Calculated properties

| formula | space group | system | method | remark | smallest Ga-P bond distance at the Ga core [Å] | d_max(Ga–P) at the Ga core [Å] | d_Ga-Ga (Ga core) [Å] |
|---|---|---|---|---|---|---|---|
| gallium(III) phosphide | F4̄3m, cubic | 90° Shockley partials, Burgers vector 1/6⟨112⟩, line along ⟨110⟩, glide plane (111), core structure: glide set, with the single-period reconstruction, dipole array with cores 19 Å apart | DFT-r2SCAN | not checked against measurements; the cell has little or no gap, so it may not be converged | 2.31 | 2.48 | 2.50 |